{"formula": "tetragonal MnPt5Bi", "sg": "P4/mmm", "xc": "r2SCAN", "calculated band gap [eV]": 0.00}
{"formula": "triclinic Ag2Al3", "sg": "P1", "xc": "r2SCAN", "avg. Bader vol. (Ag) [Å3]": 19.9, "avg. Bader vol. (Al) [Å3]": 14.1}
{"formula": "AuTiF6", "sg": "P-1", "xc": "HSE06", "calculated band gap [eV]": 3.03}
{"formula": "orthorhombic SrVOF5", "sg": "Pbcm", "xc": "r2SCAN", "nearest-neighbour V–O distance [Å]": 1.57, "nearest-neighbour V–F distance [Å]": 1.84, "nearest-neighbour Sr–F distance [Å]": 2.42}
{"formula": "cubic La4Rh6O19", "sg": "I23", "xc": "r2SCAN", "number of electrons in occupied 5d states per La atom": 1.0, "E_F-referenced center of mass of the occupied La 5d partial DOS [eV]": -3.46, "number of electrons in occupied 4f states per La atom": 0.2, "E_F-referenced center of mass of the occupied La 4f partial DOS [eV]": -2.47, "number of electrons in occupied 4d states per Rh atom": 6.9, "E_F-referenced center of mass of the occupied Rh 4d partial DOS [eV]": -3.52}
{"formula": "orthorhombic CsAgNiF5", "sg": "Imma", "xc": "r2SCAN+U", "valence-band effective DOS at room temperature [cm^-3]": 4.1e+20, "E(VB) − E(VB−1) in the spin channel of the valence-band maximum [eV]": 0.00, "magnitude of the VBM offset between spin channels [eV]": 0.11}
{"formula": "tetragonal Ba4SnBi4", "sg": "P42/nmc", "xc": "r2SCAN+rVV10", "number of electrons in occupied 5p states per Ba atom": 6.0, "E_F-referenced center of mass of the occupied Ba 5p partial DOS [eV]": -13.82, "number of electrons in occupied 5s states per Sn atom": 1.4, "E_F-referenced center of mass of the occupied Sn 5s partial DOS [eV]": -7.81, "number of electrons in occupied 5p states per Sn atom": 2.6, "number of electrons in occupied 6s states per Bi atom": 1.8}
{"formula": "monoclinic MgCdS2", "sg": "C2/m", "xc": "r2SCAN", "energy above the convex hull [meV/atom]": 74, "cohesive energy per atom [eV/atom]": 3.34, "crystal density [g/cc]": 3.67}
{"formula": "RbTmP4O12", "sg": "P21/c", "xc": "r2SCAN", "average QTAIM charge of Rb [e]": 0.91, "average QTAIM charge of Tm [e]": 2.38, "average QTAIM charge of P [e]": 3.87, "average QTAIM charge of O [e]": -1.57}
{"formula": "hexagonal Eu2AtBr3", "sg": "P63mc", "xc": "r2SCAN+rVV10", "volume per atom [Å^3/atom]": 37.7}
{"formula": "Ni8Si2As", "sg": "C2/m", "xc": "r2SCAN", "nearest-neighbour Ni–Si distance [Å]": 2.24, "nearest-neighbour Ni–As distance [Å]": 2.34}
{"formula": "triclinic Lu2Ge2O7", "sg": "P-1", "xc": "r2SCAN", "avg. Bader vol. (Lu) [Å3]": 11.9, "avg. Bader vol. (Ge) [Å3]": 7.6, "avg. Bader vol. (O) [Å3]": 13.6}
{"formula": "LiIn2NpBr6", "sg": "P21/c", "xc": "r2SCAN+U", "electric field gradient (EFG) V_zz at lithium nuclei [×10²¹ V/m²]": 0.012, "(V_xx − V_yy)/V_zz at the Li site": 0.93, "magnitude of e²qQ/h at the Li site [MHz]": 0.012, "highest-frequency Li NQR line [MHz]": 0.007, "electric field gradient (EFG) V_zz at indium nuclei [×10²¹ V/m²]": -1.66, "(V_xx − V_yy)/V_zz at the In site": 0.39}
{"formula": "monoclinic AlNb2Te4", "sg": "P21/c", "xc": "r2SCAN+rVV10", "PDOS(E_F) of aluminum 3p orbitals per eV per atom of Al": 0.077, "PDOS(E_F) of niobium 4d orbitals per eV per atom of Nb": 0.89, "PDOS(E_F) of tellurium 5s orbitals per eV per atom of Te": 0.009, "PDOS(E_F) of tellurium 5p orbitals per eV per atom of Te": 0.14}
{"formula": "triclinic Li2NiW2O8", "sg": "P-1", "xc": "r2SCAN+U", "electron effective mass at 11° from [101] [m_e]": 3.5, "conduction-band effective mass 28° off the bc-plane normal [m_e]": 7.9, "m_e* at 20° from the (010) plane normal [m_e]": 9.8}
{"formula": "LiZnPSe4", "sg": "I-4", "xc": "HSE06", "calculated band gap [eV]": 2.60}